DFT results

- bare wurtzite ZnO(10-10), reaction Zn* + BCl3(g) → [1 B in Zn's place, with 1 Cl adsorbed]* + ZnCl2(g) at a top Zn atom (originally bonded to 3 O), 1.34 nm² cell: RPBE//r2SCAN+rVV10 (remark: not checked against measurements) reaction energy of the conversion -3.17 eV
- clean β-Ga2O3(010), reaction Ga* + BF3(g) → [1 B in Ga's place]* + GaF3(g) at a top Ga atom (originally bonded to 3 O), cell area 1.37 nm²: ωB97M-V//r2SCAN+rVV10 (remark: not checked against measurements; the surface is metastable, as it has a lower form) reaction energy of the conversion 0.63 eV
- bare bixbyite In2O3(111), reaction In* + Ga(CH3)3(g) → [1 Ga in In's place]* + In(CH3)3(g) at a top In atom (originally bonded to 5 O), 1.78 nm² cell: HSE06-D3(BJ)//r2SCAN+rVV10 (remark: not checked against measurements) reaction energy of the conversion 0.63 eV
- Cu2O (111) surface, no adsorbates, reaction Cu* + WCl6(g) → [1 W in Cu's place, with 5 Cl adsorbed]* + CuCl(g) at a top Cu atom (originally bonded to 1 O), cell area 1.24 nm²: rev-vdW-DF2//r2SCAN+rVV10 (remark: not checked against measurements; a state may be metastable; its electronic state is in doubt; the new atom lies far from the old one's site) reaction energy of the conversion -3.79 eV
- clean (101) surface of anatase TiO2, reaction Ti* + 2 AlCl3(g) → [2 Al in Ti's place, with 2 Cl adsorbed]* + TiCl4(g) at a top Ti atom (originally bonded to 5 O), cell area 1.55 nm²: RPBE//r2SCAN+rVV10 (remark: not checked against measurements) reaction energy of the conversion -2.10 eV
- bare (-111) surface of monoclinic HfO2, reaction Hf* + TiCl4(g) → [1 Ti in Hf's place]* + HfCl4(g) at a top Hf atom (originally bonded to 6 O), cell area 1.31 nm²: HSE06-D3(BJ)//r2SCAN+rVV10 (remark: not checked against measurements) reaction energy of the conversion 0.65 eV
- bare amorphous Al2O3, reaction Al* + SiCl4(g) → [1 Si in Al's place, with 1 Cl adsorbed]* + AlCl3(g) at a top Al atom (originally bonded to 3 O), 1.11 nm² cell: RPBE//r2SCAN+rVV10 (remark: not checked against measurements; one patch of a glass that a learned potential made) reaction energy of the conversion -1.22 eV
- bare (-111) surface of monoclinic ZrO2, reaction Zr* + TaCl5(g) → [1 Ta in Zr's place, with 1 Cl adsorbed]* + ZrCl4(g) at a top Zr atom (originally bonded to 6 O), cell area 1.33 nm²: RPBE//r2SCAN+rVV10 (remark: not checked against measurements) reaction energy of the conversion -0.85 eV
- CaO (100) surface, no adsorbates, reaction Ca* + AlCl3(g) → [1 Al in Ca's place, with 1 Cl adsorbed]* + CaCl2(g) at a top Ca atom (originally bonded to 5 O), cell area 1.37 nm²: rev-vdW-DF2//r2SCAN+rVV10 (remark: not checked against measurements) reaction energy of the conversion -0.85 eV
- MgO (100) surface, no adsorbates, reaction Mg* + SnCl4(g) → [1 Sn in Mg's place, with 2 Cl adsorbed]* + MgCl2(g) at a top Mg atom (originally bonded to 5 O), cell area 1.41 nm²: r2SCAN+rVV10 (remark: not checked against measurements) reaction energy of the conversion 0.03 eV
- bare (110) surface of rutile SnO2, reaction Sn* + 2 BBr3(g) → [2 B in Sn's place, with 2 Br adsorbed]* + SnBr4(g) at a top Sn atom (originally bonded to 5 O), cell area 1.29 nm²: rev-vdW-DF2//r2SCAN+rVV10 (remark: not checked against measurements; sensitive to the slab's thickness) reaction energy of the conversion -5.55 eV
- bare bixbyite Y2O3(111), reaction Y* + AlCl3(g) → [1 Al in Y's place]* + YCl3(g) at a top Y atom (originally bonded to 5 O), 1.94 nm² cell: ωB97M-V//r2SCAN+rVV10 (remark: not checked against measurements) reaction energy of the conversion 0.61 eV
- amorphous SiO2 with 1.4 free OH per nm², reaction Si* + TaF5(g) → [1 Ta in Si's place, with 1 F adsorbed]* + SiF4(g) at a top Si atom (originally bonded to 4 O), 1.45 nm² cell: r2SCAN+rVV10 (remark: not checked against measurements; one patch of a glass that a learned potential made; the site is in a strained three-membered ring; the surface is metastable, as it has a lower form) reaction energy of the conversion -1.25 eV
- pristine (0001) facet of h-La2O3, reaction La* + SnCl4(g) → [1 Sn in La's place, with 1 Cl adsorbed]* + LaCl3(g) at a top La atom (originally bonded to 6 O), cell area 1.20 nm²: rev-vdW-DF2//r2SCAN+rVV10 (remark: not checked against measurements) reaction energy of the conversion 0.74 eV
- bare bixbyite Sc2O3(111) surface, reaction Sc* + TiCl4(g) → [1 Ti in Sc's place, with 1 Cl adsorbed]* + ScCl3(g) at a top Sc atom (originally bonded to 5 O), cell area 1.67 nm²: HSE06-D3(BJ)//r2SCAN+rVV10 (remark: not checked against measurements) reaction energy of the conversion -1.02 eV
- bare CoO(100), reaction Co* + NbF5(g) → [1 Nb in Co's place, with 3 F adsorbed]* + CoF2(g) at a top Co atom (originally bonded to 5 O), 1.42 nm² cell: rev-vdW-DF2//r2SCAN+rVV10 (remark: not checked against measurements; its electronic state is in doubt) reaction energy of the conversion 0.12 eV